Simulation summary

LaNiPtAl [R3m] was studied in DFT-r2SCAN, where its shear modulus equals 31.5 GPa, its Young's modulus equals 85.2 GPa, its Poisson ratio equals 0.35, its density equals 8.78 g/cm³, its hydrostatic bulk modulus equals 96.2 GPa and its universal anisotropy index equals 1.0.
YZrNi₂P₂ [P6₃/mmc] was studied in DFT-r2SCAN, where its shear modulus equals 87.0 GPa, its Young's modulus equals 220 GPa, its Poisson ratio equals 0.26, its density equals 6.32 g/cm³, its hydrostatic bulk modulus equals 153 GPa and its universal anisotropy index equals 0.08.
La₂O(CN₂)₂ [C2/c] was studied in DFT-r2SCAN, where its shear modulus equals 39.0 GPa, its Young's modulus equals 103 GPa, its Poisson ratio equals 0.33, its density equals 4.96 g/cm³, its hydrostatic bulk modulus equals 98.2 GPa and its universal anisotropy index equals 0.33.
Pd₃Ag₂Au₆ [C2/m] was studied in DFT-r2SCAN, where its shear modulus equals 38.8 GPa, its Young's modulus equals 107 GPa, its Poisson ratio equals 0.38, its density equals 15.5 g/cm³, its hydrostatic bulk modulus equals 153 GPa and its universal anisotropy index equals 0.92.
Within r2SCAN+rVV10, Bi₂Ge₃Te₆ [R-3m] is found to have a shear modulus of 26.0 GPa, a Young's modulus of 63.3 GPa, a Poisson ratio of 0.22, a density of 7.01 g/cm³, a hydrostatic bulk modulus of 36.0 GPa and a universal anisotropy index of 1.1. In experiments on it, the density is 7.15 g/cm³ (hexagonal, experimental density).
Within r2SCAN+U+rVV10, (NH₄)₂CrF₅·6H₂O [P-3c1] is found to have a shear modulus of 10.8 GPa, a Young's modulus of 28.8 GPa, a Poisson ratio of 0.34, a density of 1.81 g/cm³, a hydrostatic bulk modulus of 29.2 GPa and a universal anisotropy index of 1.5. When (NH4)2CrF5(H2O)6 (C2/c) is measured, the density is 1.7 g/cm³ (single crystal).
YbIr2 [Fd-3m] was studied in DFT-r2SCAN, where its shear modulus equals 83.8 GPa, its Young's modulus equals 221 GPa, its Poisson ratio equals 0.32, its density equals 17.6 g/cm³, its hydrostatic bulk modulus equals 205 GPa and its universal anisotropy index equals 0.21.
chalcopyrite copper gallium telluride was studied in r2SCAN+rVV10, where its shear modulus equals 28.3 GPa, its Young's modulus equals 72.9 GPa, its Poisson ratio equals 0.29, its density equals 5.99 g/cm³, its hydrostatic bulk modulus equals 57.7 GPa and its universal anisotropy index equals 0.70. When CuGaTe2 (I-42d) is measured, the Young's modulus is 60.4 GPa (chalcopyrite, ultrasound), the density is 5.95 g/cm³ (chalcopyrite, 298 K) and the bulk modulus is 44 GPa (chalcopyrite).
Within DFT-r2SCAN, Au₂Sn₃ [P6₃/mmc] is found to have a shear modulus of 16.4 GPa, a Young's modulus of 46.1 GPa, a Poisson ratio of 0.40, a density of 10.2 g/cm³, a hydrostatic bulk modulus of 78.7 GPa and a universal anisotropy index of 0.18.
Within DFT-r2SCAN, SrMg4Ni [Pmma] is found to have a shear modulus of 20.0 GPa, a Young's modulus of 50.8 GPa, a Poisson ratio of 0.27, a density of 2.81 g/cm³, a hydrostatic bulk modulus of 36.2 GPa and a universal anisotropy index of 1.0.
CaCuAu [C2/m] was studied in DFT-r2SCAN, where its shear modulus equals 26.0 GPa, its Young's modulus equals 69.5 GPa, its Poisson ratio equals 0.34, its density equals 8.26 g/cm³, its hydrostatic bulk modulus equals 69.8 GPa and its universal anisotropy index equals 0.39.
Within DFT-r2SCAN, ordered ScMg₀.₅Zn₀.₅Au₂ [R-3m] is found to have a shear modulus of 26.0 GPa, a Young's modulus of 72.4 GPa, a Poisson ratio of 0.39, a density of 11.3 g/cm³, a hydrostatic bulk modulus of 114 GPa and a universal anisotropy index of 1.1.
Within DFT-r2SCAN, BaAg₃Au₂ [P6/mmm] is found to have a shear modulus of 19.6 GPa, a Young's modulus of 54.1 GPa, a Poisson ratio of 0.38, a density of 10.5 g/cm³, a hydrostatic bulk modulus of 72.5 GPa and a universal anisotropy index of 0.08.
Within DFT-r2SCAN, V₃MnPd₁₂ [P4/mmm] is found to have a shear modulus of 73.7 GPa, a Young's modulus of 194 GPa, a Poisson ratio of 0.32, a density of 10.5 g/cm³, a hydrostatic bulk modulus of 176 GPa and a universal anisotropy index of 0.90.
BaMg₂P₂ [P-3m1] was studied in r2SCAN+rVV10, where its shear modulus equals 41.6 GPa, its Young's modulus equals 100 GPa, its Poisson ratio equals 0.20, its density equals 3.31 g/cm³, its hydrostatic bulk modulus equals 56.2 GPa and its universal anisotropy index equals 0.19.
Ti₂IrAuAl₂ [P-6m2] was studied in DFT-r2SCAN, where its shear modulus equals 57.8 GPa, its Young's modulus equals 155 GPa, its Poisson ratio equals 0.34, its density equals 9.57 g/cm³, its hydrostatic bulk modulus equals 155 GPa and its universal anisotropy index equals 0.64.
MgPdBi [F-43m] was studied in DFT-r2SCAN, where its shear modulus equals 27.4 GPa, its Young's modulus equals 73.7 GPa, its Poisson ratio equals 0.34, its density equals 8.36 g/cm³, its hydrostatic bulk modulus equals 78.7 GPa and its universal anisotropy index equals 0.04.
Within DFT-r2SCAN, Zr2PtAu3 [P4mm] is found to have a shear modulus of 61.9 GPa, a Young's modulus of 166 GPa, a Poisson ratio of 0.34, a density of 14.6 g/cm³, a hydrostatic bulk modulus of 171 GPa and a universal anisotropy index of 1.6.
ZnSiO₃ (zinc metasilicate) [Pbca] was studied in DFT-r2SCAN, where its shear modulus equals 51.7 GPa, its Young's modulus equals 123 GPa, its Poisson ratio equals 0.19, its density equals 4.24 g/cm³, its hydrostatic bulk modulus equals 63.9 GPa and its universal anisotropy index equals 0.37. As measured, ZnSiO3 (amorphous) has a density of 3.86 g/cm³ (glass). As measured, ZnSiO3 (ilmenite) has a bulk modulus of 216 GPa (K' assumed 4, static compression XRD).
Within DFT-r2SCAN, beta-NbPd₃ [Pmmn] is found to have a shear modulus of 84.5 GPa, a Young's modulus of 224 GPa, a Poisson ratio of 0.33, a density of 11.2 g/cm³, a hydrostatic bulk modulus of 216 GPa and a universal anisotropy index of 0.18.
Within DFT-r2SCAN, La₂YMg [I4/mmm] is found to have a shear modulus of 21.6 GPa, a Young's modulus of 52.5 GPa, a Poisson ratio of 0.22, a density of 4.81 g/cm³, a hydrostatic bulk modulus of 30.8 GPa and a universal anisotropy index of 1.5.
Sc₂Mg₂Rh [I4/mmm] was studied in DFT-r2SCAN, where its shear modulus equals 31.4 GPa, its Young's modulus equals 80.9 GPa, its Poisson ratio equals 0.29, its density equals 3.90 g/cm³, its hydrostatic bulk modulus equals 62.5 GPa and its universal anisotropy index equals 1.3.
Within r2SCAN+rVV10, Sr2PdSi [R3m] is found to have a shear modulus of 10.2 GPa, a Young's modulus of 27.1 GPa, a Poisson ratio of 0.33, a density of 3.93 g/cm³, a hydrostatic bulk modulus of 24.1 GPa and a universal anisotropy index of 5.1.
C₁₇H₁₉ClN₂O₃ [C2] was studied in r2SCAN+rVV10, where its shear modulus equals 6.0 GPa, its Young's modulus equals 16.2 GPa, its Poisson ratio equals 0.34, its density equals 1.50 g/cm³, its hydrostatic bulk modulus equals 16.1 GPa and its universal anisotropy index equals 1.8.
Within DFT-r2SCAN, YMgInGa [Pmmm] is found to have a shear modulus of 48.4 GPa, a Young's modulus of 115 GPa, a Poisson ratio of 0.19, a density of 5.59 g/cm³, a hydrostatic bulk modulus of 61.7 GPa and a universal anisotropy index of 0.11.
Within r2SCAN+rVV10, C₆H₁₆MgO₈ [P2₁/c] is found to have a shear modulus of 8.2 GPa, a Young's modulus of 22.5 GPa, a Poisson ratio of 0.36, a density of 1.54 g/cm³, a hydrostatic bulk modulus of 22.7 GPa and a universal anisotropy index of 5.7.
SrBe2(PO4)2 [P21/c] was studied in DFT-r2SCAN, where its shear modulus equals 50.7 GPa, its Young's modulus equals 127 GPa, its Poisson ratio equals 0.25, its density equals 3.24 g/cm³, its hydrostatic bulk modulus equals 81.2 GPa and its universal anisotropy index equals 0.62. As measured, SrBe2(PO4)2 (P21/c) has a density of 3.244 g/cm³ (strontiohurlbutite, calculated from X-ray cell, X-ray diffraction).
MnFe₂Ru [I4/mmm] was studied in DFT-r2SCAN, where its shear modulus equals 69.8 GPa, its Young's modulus equals 182 GPa, its Poisson ratio equals 0.31, its density equals 8.69 g/cm³, its hydrostatic bulk modulus equals 156 GPa and its universal anisotropy index equals 3.2.
Within DFT-r2SCAN, Cr [Pm-3n] is found to have a shear modulus of 124 GPa, a Young's modulus of 323 GPa, a Poisson ratio of 0.30, a density of 7.54 g/cm³, a hydrostatic bulk modulus of 275 GPa and a universal anisotropy index of 0.77. As measured, it has a density of 7.152 g/cm³ (Cr3Si type). As measured, Cr (Im-3m) has a shear modulus of 115.4 GPa, a Young's modulus of 279 GPa (300 K, bulk), a Poisson's ratio of 0.21 (isotropic) and a bulk modulus of 160 GPa (298 K).
Dy₆FeTe₂ [P-62m] was studied in r2SCAN+rVV10, where its shear modulus equals 35.9 GPa, its Young's modulus equals 90.3 GPa, its Poisson ratio equals 0.26, its density equals 9.06 g/cm³, its hydrostatic bulk modulus equals 61.3 GPa and its universal anisotropy index equals 0.46.
SrZnCo₂F₈ [P2/m] was studied in r2SCAN+U, where its shear modulus equals 28.0 GPa, its Young's modulus equals 72.9 GPa, its Poisson ratio equals 0.30, its density equals 4.42 g/cm³, its hydrostatic bulk modulus equals 56.1 GPa and its universal anisotropy index equals 3.5.
Within DFT-r2SCAN, Rh₂P (dirhodium phosphide) [Fm-3m] is found to have a shear modulus of 92.8 GPa, a Young's modulus of 247 GPa, a Poisson ratio of 0.33, a density of 9.42 g/cm³, a hydrostatic bulk modulus of 247 GPa and a universal anisotropy index of 2.4. In experiments on it, the density is 9.13 g/cm³ (cubic).